Simulation summary

Calculations on the (110) face of tetragonal iron disilicide (11.4 Å film) with PBEsol yield a calculated VBM–CBM gap of 0.0 eV. Measurements on bulk FeSi2 (Cmce) find a band gap of 0.88 eV (thermal gap, extrapolated to 0 K, intrinsic resistivity).